Simulation summary

According to PET-OMat-S (machine-learned potential), Mg<sub>4</sub>Au<sub>3</sub>In (P4/mmm, No. 123) has a C44 of 41.42 GPa, a Voigt-Reuss-Hill Poisson ratio ν<sub>VRH</sub> of 0.343, a longitudinal wave velocity of the polycrystalline aggregate of 3.404 km/s, a v<sub>t</sub> (polycrystal) of 1.662 km/s and a Debye temperature Θ<sub>D</sub> from the average sound velocity of 208.1 K.